HSE06//r2SCAN+rVV10 run on 1L-MoS2 after S → O exchange of 11.5 S per nm², reaction S(surface) + H2O(g) → O(surface) + H2S(g), A = 1.40 nm² per surface cell (remark: not checked against measurements) finished: coverage-averaged reaction energy, 0 → this coverage = 1.68 eV, average ΔE of reaction over the coverage range from 8.6 per nm² to the present coverage = 1.91 eV